Calculated properties

[DFT-LDA] Cr23C6 [No. 225], Mn incorporated on the Cr sublattice (3-fold site), 1 in 23: electronic density of states near the Fermi level (within about 0.4 eV) = 0.898 states/eV per atom
[HSEsol] Hf2Ti3CN4 [No. 107], (110) surface plane, 8.7 Å film: electronic density of states near the Fermi level (within about 0.2 eV) = 0.240 states/eV per atom
[rev-vdW-DF2] ZrRu2Sn [Fm-3m], neutral Sn vacancy, 32-atom cell: electronic density of states near the Fermi level (within about 0.4 eV) = 0.643 states/eV per atom
[DFT (r2SCAN)] Fe8N, (101)-oriented slab, about 8 Å thick, with Co for the outermost Fe: WF = 4.85 eV
[DFT (PBEsol)] Pb2SeTe [P2/m], I substituting for Se (site 2 of 2), 1 in 6: ΔE_sub = 0.19 eV
[HSE06+D3] ZrSn2S5Se [No. 8], 2D sheet, 2 layers: ionization potential = 6.74 eV
[optPBE-vdW] Y2Pd2In [No. 127], Ni incorporated on the Pd sublattice, 1 in 12 (remark: doubtful: it includes the strain energy of another functional's geometry): ΔE_sub = 0.90 eV
[hybrid DFT (HSE06)] SrRuIrO6 [P312], neutral F interstitial, 27-atom cell (remark: doubtful): calculated largest energy gap near the Fermi level = 0.810 eV, calculated highest occupied to lowest unoccupied eigenvalue gap = 0.000 eV, total magnetization of the cell = 4 Bohr magnetons, highest spin moment of any atom = 1.890 Bohr magnetons
[BEEF-vdW] chalcopyrite CuInSe2 [No. 122], Pt incorporated on the In sublattice, 1 in 8: calculated highest occupied to lowest unoccupied eigenvalue gap = 0.000 eV
[r²SCAN+D3(BJ)] ZrSe2 [No. 166]: mean atomic volume = 26.2 Å³/atom
[HISS] NaCuBrI [No. 156], (11-20) surface plane, 8.7 Å film: ionization potential = 6.14 eV
[r²SCAN+D3(BJ)] ZrTa2 [No. 194], (10-10) surface plane, 14.4 Å film: electronic density of states near the Fermi level (within about 0.2 eV) = 1.348 states/eV per atom
[BEEF-vdW] Ag3Zn4Al4 [No. 2], neutral H interstitial, 33-atom cell, from the pure elements (remark: doubtful: it includes the strain energy of another functional's geometry): defect formation enthalpy ΔHf = 0.91 eV
[DFT (PBEsol)] AuGaS2 [No. 166], (11-20) surface plane, 7.2 Å film: surface energy σ = 0.23 J/m^2
[GLLB-SC] Sr2AsBr [No. 141]: effective mass of electrons = 0.44 m_e
[hybrid DFT (HSE06)] RbSr2O6I [No. 148], Se incorporated on the I sublattice, 1 in 4: ΔE_sub = 1.28 eV
[DFT (PBEsol)] Mg2HgZnSe4 [No. 82]: Voigt–Reuss–Hill shear modulus = 17.01 GPa, E_Hill = 46.03 GPa, Γ-point frequency of the computational cell's topmost phonon branch = 297.3 cm-1, mixing enthalpy with respect to I-42m Hg3ZnSe4 and I-42m Mg3ZnSe4 = 3.846 meV/atom, νH = 0.353, polycrystalline P-wave velocity = 3.846 km/s
[MACE-MPA-0 (machine-learned potential)] zircon-type LuCrO4, (110) surface plane, 7.4 Å film: surface energy σ = 0.76 J/m^2
[HISS] Ba2InO3Cl [No. 129], (100) surface plane, 10.5 Å film: conduction band minimum below the vacuum level = 2.12 eV
[DFT (r2SCAN)] HfVO4 [No. 12]: heat of formation = -3.16 eV per atom
[WC] LaNi3Zn2 [No. 63], (110) surface plane, 18.4 Å film: WF = 2.92 eV
[DFT (r2SCAN)] Nb4InGaC2 [No. 187], neutral Nb self-interstitial, 32-atom cell, from the pure elements: defect formation enthalpy ΔHf = 1.74 eV
[DFT (r2SCAN)] Sb4Te3 [R-3m]: heat of formation = -0.08 eV per atom
[DFT (r2SCAN)] L12 Ni3Fe, In incorporated on the Ni sublattice, 1 in 24: electronic density of states near the Fermi level (within about 0.4 eV) = 0.662 states/eV per atom, spin polarization around the Fermi energy = -57.29 %, highest spin moment of any atom = 3.214 Bohr magnetons